{"formula": "NbMnNiPt", "sg": "No. 47", "xc": "DFT (r2SCAN)", "logarithmic volume derivative of the magnetic moment": 1.37, "bulk modulus (K) [GPa]": 190}